DFT results

r2SCAN+rVV10 predicts that Bi$_{16}$Ge$_{16}$IrTe$_{47}$ [Cm] has a modulus of rigidity (G) of 13 GPa and a tensile modulus of 33 GPa.
r²SCAN gives ScHf$_4$N$_5$ [R$\bar{3}$m] a modulus of rigidity (G) of 171 GPa and a tensile modulus of 423 GPa.
r²SCAN gives BaAuAs [P6$_3$/mmc] a modulus of rigidity (G) of 34 GPa and a tensile modulus of 85 GPa.
r²SCAN predicts that ZrRu$_4$Ga$_3$ [R$\bar{3}$m] has a modulus of rigidity (G) of 92 GPa and a tensile modulus of 241 GPa.
r²SCAN predicts that Y$_2$IrGe [P2$_1$/m] has a modulus of rigidity (G) of 31 GPa and a tensile modulus of 83 GPa.
r²SCAN gives NiGe$_{53}$ [F$\bar{4}$3m] a modulus of rigidity (G) of 48 GPa and a tensile modulus of 118 GPa.
r²SCAN predicts that TaReAs [Pnma] has a modulus of rigidity (G) of 72 GPa and a tensile modulus of 196 GPa.
r²SCAN predicts that Tm$_3$RhGe$_2$ [Pnma] has a modulus of rigidity (G) of 43 GPa and a tensile modulus of 112 GPa.
r²SCAN gives Y2MgIr2 [Immm] a modulus of rigidity (G) of 37 GPa and a tensile modulus of 100 GPa.
r2SCAN+D4 predicts that As$_4$Se$_2$S [R$\bar{3}$m] has a modulus of rigidity (G) of 23 GPa and a tensile modulus of 56 GPa.
r2SCAN+rVV10 gives B82-Zr2Al [P63/mmc] a modulus of rigidity (G) of 60 GPa and a tensile modulus of 153 GPa.
r²SCAN gives lithium tetrathioantimonate (Li$_3$SbS$_4$) [Pmn2$_1$] a modulus of rigidity (G) of 14 GPa and a tensile modulus of 36 GPa.
r2SCAN+rVV10 gives HgCd4S5 [R3m] a modulus of rigidity (G) of 15 GPa and a tensile modulus of 43 GPa.
r²SCAN predicts that ZrFeAl [Amm2] has a modulus of rigidity (G) of 78 GPa and a tensile modulus of 193 GPa.
GGA-PBEsol gives Nb$_2$Se [C2/m] a modulus of rigidity (G) of 65 GPa and a tensile modulus of 168 GPa.
r²SCAN gives CuHf$_6$N$_4$ [Cmcm] a modulus of rigidity (G) of 134 GPa and a tensile modulus of 336 GPa.
r²SCAN predicts that Zn$_7$Au(O$_2$)$_8$ [P$\bar{1}$] has a modulus of rigidity (G) of 57 GPa and a tensile modulus of 152 GPa.
r²SCAN gives PbMgCdO4 [Imma] a modulus of rigidity (G) of 45 GPa and a tensile modulus of 121 GPa.
r²SCAN predicts that AuGaO$_2$ [P6$_3$/mmc] has a modulus of rigidity (G) of 60 GPa and a tensile modulus of 162 GPa.
r²SCAN gives Cu$_{63}$Sn [Fm$\bar{3}$m] a modulus of rigidity (G) of 53 GPa and a tensile modulus of 144 GPa.
r²SCAN gives GaSnO$_2$ [R$\bar{3}$m] a modulus of rigidity (G) of 61 GPa and a tensile modulus of 161 GPa.
r2SCAN+U predicts that GdMoO$_4$F [P2$_1$/c] has a modulus of rigidity (G) of 37 GPa and a tensile modulus of 96 GPa.
r2SCAN+U predicts that La16ZnNi7Ir8O48 [P-1] has a modulus of rigidity (G) of 55 GPa and a tensile modulus of 149 GPa.
r²SCAN predicts that LiPbI3 [P21/m] has a modulus of rigidity (G) of 5 GPa and a tensile modulus of 13 GPa.
r²SCAN gives Ag$_2$Zn$_7$ [Cmcm] a modulus of rigidity (G) of 51 GPa and a tensile modulus of 130 GPa.
r²SCAN predicts that CuHg$_2$BS$_4$ [I$\bar{4}$] has a modulus of rigidity (G) of 30 GPa and a tensile modulus of 79 GPa.
r2SCAN+U gives ScV$_3$O$_9$ [C2/c] a modulus of rigidity (G) of 24 GPa and a tensile modulus of 57 GPa.
r²SCAN gives Ni$_7$InS$_{16}$ [R$\bar{3}$] a modulus of rigidity (G) of 59 GPa and a tensile modulus of 146 GPa.
r2SCAN+rVV10 predicts that Ga$_8$SnGeSb$_4$Te$_2$ [P$\bar{4}$2m] has a modulus of rigidity (G) of 32 GPa and a tensile modulus of 80 GPa.
r²SCAN predicts that D019 Fe$_3$Sn has a modulus of rigidity (G) of 52 GPa and a tensile modulus of 136 GPa.
r2SCAN+rVV10 predicts that Li$_2$CuSn [F$\bar{4}$3m] has a modulus of rigidity (G) of 39 GPa and a tensile modulus of 96 GPa.
r2SCAN+U gives ilmenite-type MnVO$_3$ [P$\bar{1}$] a modulus of rigidity (G) of 67 GPa and a tensile modulus of 177 GPa.